DFT-HSE06 predicts that a nitrogen-on-oxygen antisite (N_O) in orthorhombic Si2N2O (Cmc21) (charge 0, spin 1/2, about Cs symmetry, nucleus: Si with 4 N at 1.70 to 1.72 Å, 1.7 Å from the atom with the most spin, mean of 2 alike) (remark: the isotropic part lacks core polarization) has a ²⁹Si principal hyperfine coupling constant (smallest in magnitude) of 30.8 MHz, a middle principal silicon-29 HFC value by magnitude of 33.3 MHz and a largest-magnitude principal value of the ²⁹Si hyperfine tensor of 34.0 MHz. RPBE predicts that W substituting for Al at the Σ3 (112)[1-10] symmetric tilt grain boundary in CsCl-type RuAl (one solute atom per 0.87 nm²) (remark: not checked against measurements) has a ΔW_sep per solute atom (Rice-Wang), solute at the most stable site of either fracture surface, negative for embrittlement of 0.26 eV. r2SCAN+rVV10 gives monoclinic (P21/c) Hf0.5Zr0.5O2 with Al on 6.25% of the cation sites and compensating vacancies on 1.56% of the O sites (clamped to the polar phase's (001) plane at +3% biaxial strain, in its own lowest orientation, one quasi-random Hf15Zr15Al2O63 cell) a ⟨Z*⟩ of Al of 3.32 e, a ⟨Z*⟩ of Hf of 5.10 e, a ⟨Z*⟩ of Zr of 5.19 e and a ⟨Z*⟩ of O of -2.55 e. ωB97X-D3(BJ) gives the gas-phase reaction Al(CH3CH(CH3)O)(CH3)2 + Si(OOH)(OSiH3)3 → Al(OOSi(OSiH3)3)(CH3)2 + CH3CH(CH3)OH (second reactant: a molecular model of a hydroperoxide; surface modeled: silica) (remark: the new group bends back onto the metal, which a surface may not allow) an Al-O bond length in the first product (bond formed by the reaction) of 1.83 Å, a Mayer bond order of the new Al-O bond in the first product of 0.77 and a Hirshfeld atomic charge of aluminum in product 1 of 0.51 e. DFT-r2SCAN predicts that HfO2 (P21/c) (baddeleyite structure, axes a < b < c, β = 100°, in uniaxial strain normal to (100), lateral lattice held) (remark: past the peak, where the crystal may have given way; past the first instability in r2SCAN) has a volume change at 12.8% tensile strain of 12.8 %. transition-state theory on RPBE-D3(0) on r2SCAN+rVV10 geometries gives one Ar atom on free-standing monolayer h-BN with a ten-atom hole (two fused rings) whose 8 rim atoms each carry one H (the relaxed defect's two sides differ, and one is called the upper) (remark: not checked against measurements; rough, by a factor of ten or more; no tunnelling) a log10 of the through-sheet barrier-crossing rate (s⁻¹ per pore, from the gas phase at 1 bar, 25 °C) of 5.6 and a log10 of the through-sheet barrier-crossing rate (s⁻¹ per pore, from the gas phase at 1 bar, 400 °C) of 6.1. HISS predicts that H at an interstitial site in low-density amorphous InGaZnO4, ρ = 5.24 g cm⁻³ (structure 8, 168 atoms per cell, EF = EC, μ = ½E(H2)) (remark: a learned potential made the glass; not checked against measurements; includes a lasting rearrangement of the glass) has an E_form at the most stable site (OH beside 2 trapped e⁻, q = -1) of 0.00 eV. DFT-PBEsol gives the fcc Cu(111) / Y-terminated CrB-type YSi(010) junction (bottom-to-top order, commensurate at 6:2 surface unit cells, ≤1.1% strain, close-packed directions aligned) (remark: the same calculation in r2SCAN missed its lab check; an idealized interface) a work of adhesion between the lower Cu and the upper YSi of 2.14 J/m2. HSE06 on r2SCAN geometries gives β-Ga2O3 (C2/m) with Ge on 8.33% of the Ga sites (3.2×10²¹ cm⁻³) (periodic array of neutral dopants, site beside 4 O, at the undoped r2SCAN lattice, site symmetry m, no spin-orbit coupling) (remark: not checked against measurements; another form is close in energy, and other methods may prefer it) a ΔE_VBM (doped minus undoped, host cores aligned) of -0.100 eV, a valence-band-edge spectral weight after doping of 95 %, a Ge character at the top of the valence band of 0.1 %, a conduction-band shift ΔEc relative to the undoped crystal, aligned at the host cores of -0.647 eV, a Bloch character retained by the conduction band edge of 93 % and a percentage contribution of germanium to the conduction band minimum (CBM) of 12 %. ωB97X-D3(BJ) predicts that the gas-phase reaction WCl5 + cyclo[CH2SiH2CH2SiH2] → W(CH2SiH2CH2SiH2Cl)Cl4 (second reactant: a molecular model of a carbosilane ring of two Si; surface modeled: a low-k organosilicate) has a ΔS of reaction at 1 bar and 298 K of -155.5 J/(mol K) and a reaction zero-point energy change ΔE_ZPE of 7.7 kJ/mol. HSE06 on r2SCAN geometries predicts that an O atom (bonded to 2 In, 1 Ga and 1 Zn; 3.28 Å from the defect) at interstitial H (charge -1; as a hydroxyl; nearest metals Zn at 2.5 Å, Zn at 2.6 Å, In at 2.6 Å, In at 2.8 Å and Ga at 2.8 Å) in amorphous In-Ga-Zn oxide (In:Ga:Zn = 2:1:1) (remark: such values missed their lab check; a learned potential made the glass; metals trap two of the electrons, and in HSE06 such forms are almost never as stable as charge +1; includes a lasting rearrangement of the glass) has a ¹⁷O quadrupole coupling constant (C_Q) of -2.15 MHz. optB88-vdW//rev-vdW-DF2 predicts that Mo(CO)2(a) → Mo(CO)(a) + CO(a) on nitrogen-precovered molybdenum (321) at 10.8 N nm⁻² (slab cell with a surface area of 1.11 nm²) (remark: the same calculation in rev-vdW-DF2 missed its lab check on clean surfaces' barriers; the surface itself rearranges; the layer rearranges into a higher form than its reference, and a lower one may exist; the layer has a lower arrangement that the search missed; the search may have missed a lower arrangement of the layer; only an estimate, as no saddle converged) has an Ea from the adsorbed reactant of 0.73 eV. ωB97M-V//ωB97X-D3(BJ) gives SiH3O elimination from gaseous AlH2(OSiH3)⁺ yielding AlH2⁺ (remark: not checked against measurements) a dissociation energy at 0 K of 2.49 eV. rev-vdW-DF2 predicts that the reaction AlH(N(CH3)2)2* → AlH(N(CH3)2)* + N(CH3)2* on Al-terminated Al3Ta(110) (remark: this method puts whole depositions too far uphill) has a surface reaction energy ΔE, each adsorbate in its own cell of 0.51 eV. scalar-relativistic PBE0 gives the lithium–manganese neutral-atom pair in isolation (ΔE = E_pair − ΣE_atom, lowest electronic state identified) (remark: not checked against measurements) a two-body interaction energy at 0.07 Å separation of 9427.4 eV, a two-body interaction energy at 0.1 Å separation of 5561.3 eV, a two-body interaction energy at 0.125 Å separation of 3912.7 eV, a two-body interaction energy at 0.15 Å separation of 2891.9 eV, a two-body interaction energy at 0.2 Å separation of 1714.1 eV and a two-body interaction energy at 0.25 Å separation of 1076.4 eV. HISS predicts that an O vacancy with added 2 F near the interface of amorphous SiO2 on amorphous InGaZnO4 (5.6 Å into the amorphous SiO2 from interface 1) (remark: one site in one model; the defect moves or rebonds away from this site; the same calculation in HSE06 missed its lab check) has a +2/+1 trap level above the valence band edge of amorphous InGaZnO4 of 0.55 eV. r2SCAN+rVV10 predicts that the band of the symmetric Hf-Cl stretch of Cl bonded to Hf (one mode per cell) at the reacting site after the step HfCl4 → HfCl3* + Cl* on adsorbate-free Al(111) (1.1 nm² per periodic cell) (remark: the product may have lower forms) has a bond length averaged over the stretching bonds of 2.334 Å and a longitudinal Cartesian force constant between the bonded atoms of 12.9 eV/Å². r2SCAN ΔSCF on r2SCAN+rVV10 geometries predicts that a surface Ga atom (bonded to 3 As, and to N of the adsorbate; 0.1 Å below the adsorbate-free surface's top heavy atom; one of 2 alike) beside the adsorbed product of the step Hf(NMe2)4 → Hf(NMe2)3* + NMe2* on bare GaAs (110) substrate (adsorbate coverage of 0.74 per nm²) (remark: its lab check passed, but had no case like this; its calibration, in a metal, may not carry over; the product may have lower forms) has a Ga 2p3/2 core-electron binding energy (CEBE) from the adsorbate-free substrate's vacuum level on a scale anchored to one measured line of 1121.59 eV. ωB97X-D3(BJ) gives gaseous TaCl3(OiPr) (name: trichloro(isopropoxo)tantalum) a zero-point energy correction of 2.789 eV. rev-vdW-DF2 predicts that the dissociation of adsorbed TiHNCl into adsorbed TiHN and Cl on the N/Ti-terminated TiN(100) surface (remark: this method puts whole depositions too far uphill) has a surface reaction energy ΔE, each adsorbate in its own cell of 1.27 eV. transition-state theory on optB88-vdW//r2SCAN+rVV10 gives (ethylcyclopentadienyl)(pyrrolyl)ruthenium adsorbed on a full inhibitor layer of bis(dimethylamino)dimethylsilane (bound by SiMe2(NMe2)2 → SiC6H17N2* + ½ H2; 1.9 per nm²), less one molecule per cell, on clean ruthenium (0001) surface (1.57 nm² periodic slab, gas held at 10 Pa) (remark: not checked against measurements; with estimated vibrations) a lg θeq for molecular adsorption at 250 °C, with no reactions considered of 0.0. r2SCAN+rVV10 gives B-doped zinc-blende Al0.67Sc0.33N (12.5% of cations replaced) (fully relaxed, single Al26Sc16B6N48 SQS) (remark: not checked against measurements) a unit-cell parameter a of 4.460 Å. PBEsol + Boltzmann transport with a constant mean free path gives TaNi3 (P21/m) (r2SCAN structure, axes a < b < c) (remark: not checked against measurements) a [ρ(B) − ρ(0)]/ρ(0) (orbital, B ⊥ J, mean of three axes, Bλ = 100 T nm) of 1.2 %, a [ρ(B) − ρ(0)]/ρ(0) (orbital, B ⊥ J, mean of three axes, Bλ = 1000 T nm) of 45 %, a relative resistivity change from orbital motion in a longitudinal magnetic field, averaged over three axes at Bℓ = 100 T nm of 0.56 % and a relative resistivity change from orbital motion in a longitudinal magnetic field, averaged over three axes at Bℓ = 1000 T nm of 15 %. r2SCAN on r2SCAN+rVV10 geometries predicts that a C atom (bonded to 3 H and Si; one of 3 alike) of intact adsorbed SiMe3(OH) on adsorbate-free Si(100) with buckled Si-Si dimers in a p(2×2) arrangement (adsorbate coverage of 0.85 per nm²) (remark: at best metastable, as a reacted form is lower) has an initial-state Bader charge of C (no core hole) of -0.81 e, a C Bader charge (core-hole state, incl. hole charge) of -1.46 e, a Bader electrons gained by the adsorbate upon core-hole creation (overestimates the charge transfer) of 0.13 and a full span of initial-state C 1s XPS shifts within the set of like atoms (highest − lowest) of 0.36 eV.